Computed values

[DFT-PBEsol] Ga3InN3As (Cm), (010) face, 3.5-Å-thick slab: surface energy = 0.37 J/m²
[DFT-PBEsol] Mn2YB2 (I4/mmm), (100) face, 5.1-Å-thick slab: surface energy = 2.87 J/m²
[MEAM (force field)] L12 MnNi3 (Pm-3m), (311) surface, 6.3 Å film: surface energy = 1.93 J/m²
[GAM] BaNiGa3 (I4mm), (100) surface, 6.6 Å film (remark: doubtful: it includes the strain energy of another functional's geometry): surface energy = 0.60 J/m²
[DFT-r2SCAN] Nb2Zr2C3 (R-3m), (11-20) face, 8.0-Å-thick slab: surface energy = 2.80 J/m²
[DFT-HSE06] Ta4N5 (I4/m), (100) surface, 3.4 Å film (remark: doubtful: it includes the strain energy of another functional's geometry): surface energy = 2.09 J/m²
[SevenNet-l3i5 (machine-learned potential)] Rh2O3(II)-type gallium oxide, (010) face, 10.0-Å-thick slab: surface energy = 1.35 J/m²
[DFT-HSE06] Ga2CuSc2 (P4/mbm), (100) face, 12.9-Å-thick slab (remark: doubtful: it includes the strain energy of another functional's geometry): surface energy = 1.62 J/m²
[DFT-HSE06] Zn3Au3Ca (P63/m), (0001) face, 10.5-Å-thick slab (remark: doubtful: it includes the strain energy of another functional's geometry): surface energy = 0.82 J/m²
[SCAN] Al3InN4 (R3m), (11-20) face, 8.0-Å-thick slab (remark: doubtful: it includes the strain energy of another functional's geometry): surface energy = 1.90 J/m²
[r2SCAN+D4] cadmoselite (cadmium selenide), (10-10) face, 14.9-Å-thick slab (remark: doubtful: it includes the strain energy of another functional's geometry): surface energy = 0.40 J/m²
[DFT-PBEsol] TaCs2F2Br4 (C2/m), (110) face, 12.2-Å-thick slab: surface energy = 0.06 J/m²
[r2SCAN+rVV10] Ti2Co (I4/mcm), (100) surface, 8.7 Å film: surface energy = 2.59 J/m²
[MACE-MPA-0 (machine-learned potential)] Al6Ni3Pt (P3m1), (11-20) face, 6.1-Å-thick slab: surface energy = 1.46 J/m²
[DFT-HSE06] Cu3Ni4Co (P3m1), (11-20) face, 6.2-Å-thick slab (remark: doubtful: it includes the strain energy of another functional's geometry): surface energy = 1.61 J/m²
[WC] NiPt3W (C2/c), (001) face, 8.8-Å-thick slab (remark: doubtful: it includes the strain energy of another functional's geometry): surface energy = 2.48 J/m²
[PET-OMAD-S (machine-learned potential)] AlRh4 (I4/m), (110) face, 12.6-Å-thick slab: surface energy = 2.65 J/m²
[DFT-PBEsol] Zn2IrTa (I-4m2), (100) face, 4.2-Å-thick slab: surface energy = 1.97 J/m²
[DFT-HSE06] Ni2SrSi2N (I4/mmm), (100) face, 5.7-Å-thick slab (remark: doubtful: it includes the strain energy of another functional's geometry): surface energy = 1.43 J/m²
[DFT-r2SCAN] InPt2Ca2 (C2/c), (100) face, 9.7-Å-thick slab: surface energy = 1.08 J/m²
[N12] WV2Si2 (P4/mbm), (100) face, 9.7-Å-thick slab (remark: doubtful: it includes the strain energy of another functional's geometry): surface energy = 2.86 J/m²
[DFT-PBEsol] terbium dodecaboride (TbB12) (Fm-3m), (001) face, 7.4-Å-thick slab: surface energy = 3.98 J/m²
[DFT (LDA)] ScInN2 (Pmc21), (010) surface, 6.1 Å film (remark: doubtful: it includes the strain energy of another functional's geometry): surface energy = 1.36 J/m²
[DFT (LDA)] Al2CoFe4 (R-3m), (0001) face, 5.8-Å-thick slab (remark: doubtful: it includes the strain energy of another functional's geometry): surface energy = 3.37 J/m²
[DFT-r2SCAN] VNbO5 (P21/m), (010) face, 3.7-Å-thick slab: surface energy = 0.58 J/m²
[DFT-PBEsol] Ga2Ni5Pt2 (C2/m), (100) face, 10.5-Å-thick slab: surface energy = 2.29 J/m²
[SevenNet-0 (machine-learned potential)] CeGa2 (P6/mmm), (11-20) surface, 8.4 Å film: surface energy = 0.98 J/m²
[DFT-r2SCAN] SrH4N2 (I41/amd), (001) surface, 8.2 Å film: surface energy = 0.40 J/m²
[DFT (LDA)] Ba4CaZn (P4/mmm), (101) surface, 8.0 Å film (remark: doubtful: it includes the strain energy of another functional's geometry): surface energy = 0.49 J/m²
[HSE03] C40 titanium disilicide, (0001) face, 10.9-Å-thick slab (remark: doubtful: it includes the strain energy of another functional's geometry): surface energy = 2.00 J/m²
[DFT-PBEsol] Al3Pd4Ti (R-3m), (11-20) face, 4.3-Å-thick slab: surface energy = 1.54 J/m²
[r2SCAN+SOC] Sn6Ru4Y (I-42m), (001) face, 4.9-Å-thick slab (remark: doubtful: it includes the strain energy of another functional's geometry): surface energy = 1.48 J/m²